Ga atom inserted into amorphous HfO2, q = +2 e, Fermi level in mid-gap, arithmetic mean over the global-minimum sites of the cells by HSE06 on r2SCAN geometries (remark: not checked against measurements; a learned potential made the glass; charge or spin leaves the guest in some cells) → solution energy relative to a free gallium atom -2.36 eV
clean InP(110) slab, band of the rock of CH3 bonded to Si (the 2nd highest in wavenumber of 4 such; 2 modes per cell) at the reacting site after the step SiMe3(NMe2) → SiMe3* + NMe2*, cell area 1.5 nm² by DFT-PBEsol (remark: not checked against measurements; the product may have lower forms; rough, from few k-points) → IR intensity per cell summed over both in-plane directions 310 km/mol
β-silicon nitride, H in an interstitial position neighboring H in an interstitial position, spin-polarized, total moment 1 μB at charge state -1 and 0 μB at charge state -2, not the lowest-energy structure but a metastable one at charge state -1 by DD-r2SCAN (remark: one charge is never the lowest (negative U); the pair isn't bound at some charges; such values missed their lab check) → reorganization energy in charge state -1, from the optimized geometry of charge state -2 1.08 eV, Huang-Rhys parameter for charge state -1, from the relaxed geometry of charge state -2 15, ħΩ (charge -1, -1/-2 configuration coordinate) 68 meV, reorganization energy in charge state -2, from the optimized geometry of charge state -1 1.82 eV, Huang-Rhys parameter for charge state -2, from the relaxed geometry of charge state -1 21, ħΩ (charge -2, -1/-2 configuration coordinate) 84 meV
3C-silicon carbide (space group F-43m), Co in an interstitial position, net charge: +1, unpaired electrons: 2, free-carrier scattering omitted by HSE06 (partly with r2SCAN force constants) + T-matrix and Boltzmann transport (remark: the same calculation in r2SCAN missed its lab check on dopants that give free carriers; the defect's scattering is probably a little low; leaves out scattering by the defect's spin or reorientation; may not be converged in the phonon mesh; rough, as it's largely extrapolated to long waves; from a small supercell, whose images affect the defect strongly) → κ_L at 300 K with 1 × 10²¹ defects/cm³ 80.6 W m-1 K-1
a-Ga-Zn-O (cation ratio Ga:Zn = 1:5), Zn atom (with a share of the trapped electrons; neighbours O at 1.99, 2.05 and 2.10 Å; nearest metal Zn at 2.61 Å; 1.9 Å from the defect) at an O vacancy holding one H (charge -1; as H on metal; the missing O was bonded to 4 Zn; nearest metals Zn at 1.9 Å, Zn at 2.0 Å, Zn at 2.1 Å, Zn at 2.2 Å and Zn at 3.4 Å) by LAK ΔSCF on r2SCAN geometries (remark: not checked against measurements; a learned potential made the glass; it may ionize in a larger cell; metals trap two of the electrons, and in HSE06 such forms are almost never as stable as charge +1; without the cell's charged background, about 0.2 eV higher per unit of positive charge) → Zn 2p core-level binding energy shift relative to the Zn average in the defect-free film -0.42 eV
the reactant complex of the gas-phase protolysis Ga(CH3)(OH)2 + H2O → Ga(OH)3 + CH4, singlet by PW6B95-D3(BJ)//ωB97X-D3(BJ) (remark: not checked against measurements) → enthalpy relative to the separated reactants at 298 K -46.3 kJ mol⁻¹
Sn_Si at the CoSi2(111)/Ru(0001) coincidence interface (Si-terminated CoSi2), most stable site, one solute atom per 0.86 nm², matched at 7:13 surface cells, rotated by 5.2°, Ru strained by 2% and 2% by DFT-r2SCAN (remark: an idealized interface, with no sites tried inside the Ru) → shortest Sn-Co distance from the solute 2.47 Å, shortest Sn-Si distance from the solute 2.69 Å, Q_Bader(Sn solute) 0.57 e, Voronoi volume of the Sn solute 15.7 Å3
CHCCHCH2CHC* → CCHCH2CHC* + CH* on Pt(111) by rev-vdW-DF2 (remark: the saddle has no imaginary mode on a rigid slab) → C···C distance in the TS, breaking bond 1.90 Å, Bader charge on the adsorbate in the transition state (net) -0.39 e, zero-point energy correction to the forward activation energy -0.06 eV
gas-phase dissociative ionization e⁻ + VCp(OH) → VCp⁺ + OH + 2 e⁻ by ωB97M-V//ωB97X-D3(BJ) (remark: not checked against measurements) → thermochemical onset at 0 K 11.01 eV
gallium(III) phosphide, Sb-for-Ga substitution, total magnetic moment 0 μB for q = 0 and 1 μB for q = -1 by DFT-r2SCAN (remark: one charge would lose its carrier to a band) → total mass-weighted distortion ΔQ (0/-1) 4.75 amu^½ Å, maximum atomic displacement between charge states 0 and -1 0.40 Å
Cl-precovered Mo(321) (7.2 Cl per nm²) with adsorbed NH2, surface cell area 1.11 nm² by optB88-vdW//rev-vdW-DF2 (remark: the same calculation in rev-vdW-DF2 missed its lab check on clean surfaces) → formation energy relative to NH3(g) and H2(g) -1.29 eV, ΔΔE_ads vs. clean surface (positive = weaker binding) 0.46 eV
gaseous Me2C=CH2, name: isobutene by G0W0@ωB97X-D3(BJ)//ωB97X-D3(BJ) → IE of occupied level 7, numbered from the top with degenerate levels merged 15.6 eV, IE of occupied level 8, numbered from the top with degenerate levels merged 17.8 eV
palladium (space group Fm-3m), He at a vacancy trap site by RPBE on rescaled r2SCAN geometries (remark: not checked against measurements; run without spin, though r2SCAN would give the crystal moments) → log10 of the vacancy concentration per host atom required to trap 50% of the He at 100 °C -34.4, log10 of the vacancy concentration per host atom required to trap 50% of the He at 400 °C -18.6, log10 of the vacancy concentration per host atom required to trap 50% of the He at 800 °C -11.3
pristine TiN(100) surface, reaction TiCl3* → TiCl2* + Cl* (further dissociation; following TiCl4 → TiCl3* + Cl*; the grafted Ti is bonded to one N of the surface), 1.16 nm² surface cell by RPBE//r2SCAN+rVV10 (remark: not checked against measurements) → ΔE_rxn 0.87 eV, energy of reaction to the product, lowest-energy site found 0.64 eV
α-aluminum oxide, Ca-for-Al substitution neighboring an O-site vacancy, charge +2, spin 1/2, about C1 symmetry, nucleus: Al with 6 O at 1.83 to 1.97 Å, 1.89 Å from the atom with the most spin by r2SCAN on HSE06 geometries (remark: the isotropic part lacks core polarization) → isotropic component of the aluminum-27 hyperfine interaction -20.8 MHz, b(²⁷Al) = (A_∥ − A_iso)/2 0.76 MHz
GeO2 in the amorphous state, one triplet O2 molecule, most stable location in one simulation box, center-to-nearest-atom distance in undisturbed glass: 3.07 Å, shortest O···O contact: 2.93 Å by r2SCAN+rVV10 (remark: not checked against measurements; a learned potential made the glass; the search can miss sites where the gas takes an electron or reacts) → E(host + dissolved gas) − E(host) − E(free gas) -0.28 eV, E_sol(with ZPE) − E_sol(without ZPE) 0.02 eV
a-Ga-Zn-O (cation ratio Ga:Zn = 1:1), Ga atom (bonded to 4 O; 3.77 Å from the defect) at interstitial H (charge -1; as H on metal; nearest metals Ga at 1.6 Å, Zn at 1.7 Å, Zn at 2.7 Å, Ga at 2.7 Å and Ga at 3.2 Å) by LAK on r2SCAN geometries (remark: such values missed their lab check; a learned potential made the glass; usually not the lowest form at this charge; includes a lasting rearrangement of the glass) → gallium-71 quadrupolar coupling C_Q 22.4 MHz
amorphous Ga-Zn oxide (Ga:Zn = 2:1), Ga atom (bonded to 4 O; 3.95 Å from the defect) at interstitial H (charge -1; as H on metal; nearest metals Ga at 1.7 Å, Ga at 1.8 Å, Zn at 2.7 Å, Zn at 3.0 Å and Ga at 3.1 Å) by DFT-r2SCAN (remark: such values missed their lab check; a learned potential made the glass; usually not the lowest form at this charge) → gallium-71 quadrupolar coupling C_Q -25.6 MHz, quadrupole asymmetry parameter η 0.85
the reaction HfNI* → HfI* + N* on Hf/N-terminated HfN(100) by rev-vdW-DF2 → r(Hf···N) of the scissile bond in the transition structure 3.93 Å, absolute value of the transition-state imaginary frequency, frozen slab 10 cm^-1, Bader charge on the adsorbate in the transition state (net) -1.20 e, zero-point energy correction to the forward activation energy -0.01 eV
SiO2-on-silicon system with (110) substrate orientation, Si atom (bonded to 1 O at 1.62 Å and 3 Si at 2.32 to 2.34 Å; bonded to the added O; 3.2 Å into the Si from the interface) at interstitial O (charge 0; 2.0 Å into the Si from the interface) in a stack by DFT-HSE06 (remark: one small model of the interface) → IAO atomic charge of silicon in the electronic ground state 0.57 e
bixbyite yttria, Hf-for-Y substitution neighboring the O self-interstitial, charge -2, C1 symmetry, local vibrational mode: the 3rd highest of 3, mostly of atoms other than the defect's O by DFT-r2SCAN (remark: its lab check passed, but had no case like this; may lie within the host's longitudinal optical band) → harmonic vibrational frequency 628 cm^-1, harmonic LVM frequency with the defect's ¹⁶O replaced by ¹⁸O 628 cm^-1
Co2Si (space group Pnma), randomly placed Si vacancies, 3.1 per 100 lattice sites, or 9% of the Si sites, begun with parallel moments by DFT-PBEsol (remark: any ferromagnetism of this host is weak, and may not be real) → density of states at the Fermi level 0.99 states/(eV atom)
BaZrO3 perovskite with 2 La on Ba sites and 1 barium vacancy per 8 f.u., min-energy config. found, stress = 0, SG Pm by r2SCAN+rVV10 (remark: not checked against measurements) → Ba effective coordination number 10.5, maximum atomic displacement of Ba relative to its ideal position 0.08 Å, average bond length d_av of Zr 2.098 Å, minimum first-shell bond length R_min of Zr 2.053 Å, Zr effective coordination number 6, maximum atomic displacement of Zr relative to its ideal position 0.05 Å
β-Ga2O3 (space group C2/m), Ca on Ga's site next to Si on Ga's site, charge 0, at a 6-fold site of Ga and a 4-fold site of Ga, C1 symmetry, local vibrational mode: the 2nd highest of 4 by DFT-r2SCAN → fractional contribution to the kinetic energy of the mode from one oxygen atom located 1.65 Å from the defect silicon 0.40, KE(defect Si)/KE(mode) 0.36, fractional contribution to the kinetic energy of the mode from one oxygen atom located 1.66 Å from the defect silicon 0.12
NbSi2 (space group P6222), interstitial Cd by DFT-r2SCAN (remark: not checked against measurements; it pushes an atom of Si off its site) → solution energy of Cd relative to bulk Cd 5.30 eV
bare bixbyite In2O3(111), surface O atom (bonded to O and 2 In; 0.2 Å below the adsorbate-free surface's top heavy atom) beside reacted F2 (split into 2 × F (on In)), coverage 0.56 per nm² by r2SCAN+rVV10 (remark: other products may be lower) → r(O-O) 1.51 Å, shortest O–In bond length 2.13 Å, O-In bond length (max) 2.42 Å
fluorinated wurtzite ZnO(10-10), with 11.9 F per nm², band of the antisymmetric Zn-F stretch of F bonded to two Zn (mixed with the antisymmetric Zn-O stretch of O bonded to four Zn; antisymmetric Zn-F stretch of F bonded to three Zn; 9 modes per cell), cell area 1.3 nm² by DFT-PBEsol (remark: not checked against measurements) → IR intensity per cell with the field normal to the surface 12 km/mol
MeOH adsorbed on hydroxylated monoclinic ZrO2(-111), with 2.3 terminal OH, 2.3 bridging OH and 2.3 H2O per nm², molecular adsorption, coverage 0.75 nm⁻² by r2SCAN+rVV10 → min. d(O–Zr), adsorbate O to surface Zr 2.33 Å, largest adsorption-induced change in O-H bond length 0.014 Å, largest adsorption-induced change in C-O bond length 0.013 Å, largest adsorption-induced change in C-H bond length -0.005 Å
silver at the (10-13)[1-210] symmetric tilt grain boundary in hcp ruthenium, areal solute density 1/0.67 nm⁻² by DFT-r2SCAN (remark: only its sign was checked against measurements; the host has moments that may be an artifact) → Rice-Wang embrittlement energy per solute atom, signed negative for embrittlers and positive for cohesion enhancers, solute not redistributed after cleavage -1.57 eV, areal change in separation energy caused by the solute, with no solute rearrangement to other sites on the fracture surface -0.38 J/m²
MeOH adsorbed on AlN(10-10), with one F on each top Al and one H on each top N, molecular adsorption, coverage 1.08 nm⁻² by r2SCAN+rVV10 → min. d(H···O), H-bond with surface N-H as the donor 2.06 Å, largest adsorption-induced change in C-O bond length 0.013 Å, largest adsorption-induced change in O-H bond length 0.006 Å, largest adsorption-induced change in C-H bond length -0.003 Å
MgSe2Zn (space group P-4m2), As in an interstitial position, ordered alloy, chemical potentials referenced to the elemental phases by DFT-HSE06 (remark: a lower state may be missing; not checked against measurements) → defect formation energy with E_F halfway between the VBM and CBM 2.92 eV, ground-state defect charge for E_F − E_V = E_g/2 1 e, defect formation energy at the valence band maximum (q = +1) 1.45 eV, defect formation energy at the valence band maximum (q = 0) 3.10 eV, defect formation energy at the valence band maximum (q = -1) 5.09 eV
H in place of one Al atom in the top plane of the Al(111) surface, H sits at the side of the vacancy, whose formation is included by RPBE on rescaled rev-vdW-DF2 geometries (remark: the same calculation in rev-vdW-DF2 missed its lab check on pure metals) → substitution energy of H for Al, H from gaseous ½ H2, Al returned to solid Al 0.58 eV, energy of the impurity at this site relative to the same kind of site 4.7 Å deep (negative means more stable here) -0.51 eV